First-principles data

r²SCAN predicts that an In atom (bonded to 5 O; 2.66 Å from the defect) at interstitial H (charge -1; as a hydroxyl; nearest metals Ga at 2.6 Å, In at 2.7 Å, Ga at 2.8 Å, Ga at 2.9 Å and Ga at 3.2 Å) in amorphous In-Ga mixed oxide with a molar In-to-Ga ratio of 1:5 (remark: not checked against measurements; a learned potential made the glass; metals trap two of the electrons, and in HSE06 such forms are almost never as stable as charge +1; includes a lasting rearrangement of the glass; without the cell's charged background, about 0.2 eV higher per unit of positive charge; with the core hole its sign may differ) has an initial-state In 1s binding-energy shift (relative to its element's mean in the defect-free film) of 0.72 eV and an initial-state In 1s binding-energy shift (relative to the same atom without the defect) of 0.31 eV.
LAK on r²SCAN geometries predicts that an O atom (bonded to 2 In and 1 Zn; 3.63 Å from the defect) at interstitial H (charge +1; as a hydroxyl; nearest metals Ga at 2.4 Å, Zn at 2.6 Å, In at 2.7 Å, Ga at 3.2 Å and Zn at 3.3 Å) in amorphous InGaZnO4 of low density (4.75 g/cm³) (remark: such values missed their lab check; a learned potential made the glass; includes a lasting rearrangement of the glass) has a quadrupole coupling C_Q of ¹⁷O of 2.45 MHz.
ωB97M-V/SMD//B3LYP-D4 predicts that aqueous-phase scission by H3PO4 of the In–N linkage in the [In(OH)3–NH2]⁻ cluster representing InN in basic solution (3 further explicit waters, etchant at 1 mol/L, a path on which the metal first binds the new group) (remark: this method missed its lab check; the change with temperature is unreliable; the metal has fewer neighbors than in many solids, so may react far more easily than its film; the metal may hold too few waters; ωB97M-V's barriers on metals are below measured ones) has a Gibbs energy barrier at 80 °C (largest rise from the reactants or any minimum reached first, even off the path) of 50.6 kJ/mol and a Gibbs energy barrier at 160 °C (largest rise from the reactants or any minimum reached first, even off the path) of 51.2 kJ/mol.
rev-vdW-DF2 predicts that the reaction SiF2N(CH3)2* → SiFN(CH3)2* + F* on Si-terminated HfSi(210) (axes b < c < a) has a Si-F distance in the transition state (breaking bond) of 2.35 Å, a magnitude of the transition state's imaginary frequency (rigid slab) of 167 cm-1, a net Bader charge on the adsorbate in the transition state of -0.90 e and a zero-point correction to the forward barrier of -0.03 eV.
PBEsol on HSE06 geometries gives the point defect Mn_Ti in rutile TiO2 (charge 0, spin 3/2, about D2h symmetry, nucleus: O with 1 Mn at 1.90 Å and 2 Ti at 1.93 to 2.00 Å, 1.9 Å from the atom with the most spin, mean of 4 alike) an isotropic ¹⁷O hyperfine coupling a of 0.33 MHz, an axial ¹⁷O hyperfine coupling b (A∥ = a + 2b) of 2.86 MHz, a quadrupole coupling eQVzz/h of ¹⁷O of -3.40 MHz and a net spin on the atom (in its Voronoi cell) of 0.043 electrons.
r²SCAN on HSE06 geometries gives the Mg_Hf-Mg_Hf associate in Hf1 O2 (space group Pca21) (charge -1, spin 1/2, about C1 symmetry, nucleus: Hf with 7 O at 2.04 to 2.30 Å, 2.3 Å from the atom with the most spin) (remark: this charge is never the stable one; the electron may be partly the host's own; the isotropic part lacks core polarization) an isotropic ¹⁷⁷Hf hyperfine coupling a of -7.59 MHz and an axial ¹⁷⁷Hf hyperfine coupling b (A∥ = a + 2b) of -0.48 MHz.
transition-state theory on ωB97M-V//r²SCAN+rVV10 gives the ligand transfer O* + CH3COCl → O-CO(CH3)* + Cl*, which hands Cl to a top Si atom (originally bonded to 4 O) on amorphous SiO2 with 1.4 free OH per nm² (1.45 nm² cell) (remark: not checked against measurements; a higher saddle may lie on the way; a lower path may exist; one patch of a glass that a learned potential made; the barrier may be largely the molecule's release from another site; the site is in a strained three-membered ring; the surface is metastable, as it has a lower form) a log10 of the rate of crossing the barrier in s⁻¹ (from the gas at 1 Torr, per free site, 150 °C) of -11.7, a log10 of the rate of crossing the barrier in s⁻¹ (from the gas at 1 Torr, per free site, 250 °C) of -9.4, a log10 of the rate of crossing the barrier in s⁻¹ (from the gas at 1 Torr, per free site, 350 °C) of -7.9, a log10 of the rate constant of crossing the barrier in s⁻¹ (from the adsorbed state, 150 °C) of -9.4, a log10 of the rate constant of crossing the barrier in s⁻¹ (from the adsorbed state, 250 °C) of -5.1 and a log10 of the rate constant of crossing the barrier in s⁻¹ (from the adsorbed state, 350 °C) of -2.2.
RPBE on rescaled r²SCAN geometries (VASP) predicts that Zn substituting for Au at the (111) coherent twin boundary in Au (space group Fm-3m) (relative to its site in the bulk) (remark: not checked against measurements) has a site energy (0.0 Å from the fault's middle, in hexagonal stacking) of -0.011 eV and a site energy (2.4 Å from the fault's middle, in cubic stacking) of -0.005 eV.
r²SCAN with semicore states gives an O atom (bonded to 3 In at 2.02 to 2.15 Å) in amorphous In2O3 (a-In2O3) (defect-free, quenched sample 6) (remark: such values missed their lab check; a learned potential made the glass) a quadrupole coupling C_Q of ¹⁷O of 4.33 MHz.
PBEsol on rescaled r²SCAN geometries gives the Ti_Al + C_i defect complex in Al1 Ru1 (space group Pm-3m) (CsCl type structure, 108-site supercell) (remark: not checked against measurements) a binding energy (of the most stable configuration found, positive if they attract) of 0.083 eV.
B3LYP-D4/C-PCM predicts that hydrolysis of Si(OSiH3)3–OH (a cluster mimicking SiO2) at the Si–O bond promoted by NH3(aq) (3 further explicit waters, etchant at 1 mol/L, associative path) (remark: this method missed its lab check) has a Gibbs energy rise at 25 °C (between the two points that set ωB97M-V's barrier) of 66.8 kJ/mol.
LAK on r²SCAN geometries predicts that an O atom (bonded to 2 In and 2 Ga; 3.29 Å from the defect) at an O vacancy holding one H (charge +1; as H on metal; the missing O was bonded to 1 In, 1 Ga and 2 Zn; nearest metals Zn at 1.9 Å, Zn at 1.9 Å, In at 2.2 Å, Ga at 2.5 Å and Ga at 3.6 Å) in amorphous InGaZnO_x (In/Ga/Zn molar ratio 1/4/1) (remark: such values missed their lab check; a learned potential made the glass) has a quadrupole coupling C_Q of ¹⁷O of -2.43 MHz.
r²SCAN gives an In atom (bonded to 6 O; 3.44 Å from the defect) at interstitial H (charge -1; as H on metal; nearest metals In at 1.7 Å, Zn at 1.8 Å, In at 2.1 Å, In at 3.3 Å and In at 3.4 Å) in amorphous In-Zn oxide (In:Zn = 2:1) (remark: not checked against measurements; a learned potential made the glass; usually not the lowest form at this charge; without the cell's charged background, about 0.2 eV higher per unit of positive charge; with the core hole its sign may differ) an initial-state In 1s binding-energy shift (relative to its element's mean in the defect-free film) of 0.07 eV and an initial-state In 1s binding-energy shift (relative to the same atom without the defect) of -0.21 eV.
r²SCAN predicts that nitrogen vacancy near the interface of (1-100)-oriented GaN with Si3N4 (2.5 Å into the amorphous Si3N4 from interface 2, at a site bonded to 3 Si) (remark: one site in one model; one charge is only metastable; the glass itself may hold the carrier; the same calculation in HSE06 missed its lab check) has a transition level above valence band of GaN (+2/+1) of 0.24 eV.
HSE gives the Al_Ga-Li_Ga associate in monoclinic Ga2O3 (charge 0, spin 1, on the Ga site with 4 O at a mean 1.84 Å and the Ga site with 6 O at a mean 2.00 Å, about C1 symmetry, nucleus: O with 3 Ga at 1.85 to 1.99 Å, 3.94 Å from the atom with the most spin) a principal ¹⁷O hyperfine value (smallest in size) of -4.39 MHz, a principal ¹⁷O hyperfine value (middle in size) of -4.51 MHz, a principal ¹⁷O hyperfine value (largest in size) of -37.7 MHz and a core-polarization part of the isotropic ¹⁷O hyperfine coupling of 9.33 MHz.
LC-ωPBE gives a C DB backed by three Si atoms near the 4H-SiC(0001)/Al2O3 interface (1.0 Å into the 4H-SiC from interface 2, the C face, (000-1), of 4H-SiC against Al2O3, total charge 0, reaction: C• + H2 → C-H + H) (remark: one path at one site in one model; the dangling bond's spin starts on another atom; an end point may not be fully relaxed; the same calculation in HSE06 missed its lab check) a reaction energy from separated reactants to separated products of 0.21 eV.
r²SCAN on PBEsol geometries gives randomly placed Hf atoms on Ru sites in Ru (space group P63/mmc) (3.1 per 100 lattice sites) a density of states at the Fermi level of 0.76 states/(eV atom).
harmonic transition-state theory on RPBE//rev-vdW-DF2 predicts that the reaction Hf(CH2)(CH3)Cp2* → Hf(CH3)Cp2* + CH2* on Hf/N-terminated HfN(100) has a log10 of the forward rate constant in s⁻¹ (200 °C) of -6.4, a log10 of the forward rate constant in s⁻¹ (300 °C) of -3.3, a log10 of the forward rate constant in s⁻¹ (400 °C) of -1.1 and a log10 of the backward rate constant in s⁻¹ (300 °C, per site at unit coverages) of 8.9.
r²SCAN+rVV10 gives the etch step (*N)SiF3 + CHF3(g) → *N(CHF2) + SiF4(g) (CHF3 breaking the last Si-N back bond; once the site has reacted with 2 HF) on a-Si3N4 slab carrying 4.3 F and 4.3 NH per nm² of surface (at the Si that starts bonded to F at 1.57, F at 1.58, F at 1.58 and N at 1.67 Å, whose 1.67 Å bond breaks, 1.16 nm² cell) (remark: its edge-sharing tetrahedra may be unusually reactive; one patch of a glass that a learned potential made; one site of one small amorphous model; the surface is metastable, as it has a lower form) a highest occupied level of the slab (after the step, with any gaseous product gone, relative to vacuum) of -5.98 eV, a lowest unoccupied level of the slab (after the step, with any gaseous product gone, relative to vacuum) of -1.74 eV and a change in the cell's outward dipole (after the step, with any gaseous product gone, from the surface before the step) of 0.13 e Å.
r²SCAN molecular dynamics predicts that the recoil ejection of O from the surface of fluorinated α-Al2O3(0001), with 15.3 bridging F per nm², then modified (O replaced by 2 F: 0.7 per nm²) (kick along the outward normal to the O atom, which has 3 O-Al bonds to the surface and lies 4.54 Å below the highest atom, 1.37 nm² cell at 0 K) (remark: not checked against measurements) has an outward kinetic energy left to the O once it has escaped (estimated after a recoil of 25.16 eV) of 1.35 eV, an outward kinetic energy left to the O once it has escaped (estimated after a recoil of 25.95 eV) of 2.25 eV, an outward kinetic energy left to the O once it has escaped (estimated after a recoil of 29.35 eV) of 5.39 eV and an outward kinetic energy left to the O once it has escaped (estimated after a recoil of 35.56 eV) of 11.92 eV.
PBE0-D3(BJ)//ωB97X-D3(BJ) gives the prereactive complex in the gas-phase abstraction reaction of TiI4 with GeH3 forming TiI3 and GeH3I (doublet) (remark: not checked against measurements) an enthalpy at 298 K relative to the separated reactants of -8.4 kJ/mol.
transition-state theory on HSE06-D3(BJ)//r²SCAN+rVV10 with a ωB97M-V cluster correction gives the etch step (*Si)3CH + HCl(g) → (*Si)3CCl + H2(g) (HCl replacing H) on 4H-SiC(000-1) with a single hydrogen atom chemisorbed on each first-layer C atom (0.98 nm² cell) (remark: r2SCAN+rVV10 missed its lab check on barriers; on the hexagonally stacked one of this polytype's two terraces) a log10 of the rate of crossing the barrier in s⁻¹ (from the gas at 1 Torr, per free site, 25 °C) of -58.9, a log10 of the rate of crossing the barrier in s⁻¹ (from the gas at 1 Torr, per free site, 250 °C) of -31.8, a log10 of the rate of crossing the barrier in s⁻¹ (from the gas at 1 Torr, per free site, 600 °C) of -17.1, a log10 of the rate constant of crossing the barrier in s⁻¹ (from the adsorbed state, 25 °C) of -53.1 and a log10 of the rate constant of crossing the barrier in s⁻¹ (from the adsorbed state, 250 °C) of -24.9.
r²SCAN gives a Si dangling bond (backed by three O) with added OH near the interface of SiO2 on Si0.75Ge0.25(001) strained to Si (3.6 Å into the amorphous SiO2 from interface 2) (remark: one site in one model; the site was built around H, so may be tight; a lower structure may be missing; not checked against measurements) a binding energy (positive if bound) relative to a free OH radical (charge 0 before and after) of 5.90 eV, a binding energy (positive if bound) relative to a free OH radical (Fermi level at the VBM of Si0.75Ge0.25) of 5.90 eV, a binding energy (positive if bound) relative to a free OH radical (Fermi level at mid-gap of Si0.75Ge0.25) of 5.90 eV and a binding energy (positive if bound) relative to a free OH radical (Fermi level at the CBM of Si0.75Ge0.25) of 5.90 eV.
B3LYP-D4/C-PCM predicts that the intermediate in the aqueous cleavage of the Mo-N bond of MoO2(OH)-NHMoO2OH (a cluster model of the oxidised surface of a nitride of Mo) by HF2⁻ (3 further explicit waters, etchant at 1 mol/L, a path on which the metal first binds the new group; at this point: with the bond whole and a new group other than water on the metal) has a Mo-N distance (bond to the leaving group) of 2.244 Å, a Mo-F distance (new bond) of 2.025 Å and an angle between the new bond and the bond to the leaving group of 77 degrees.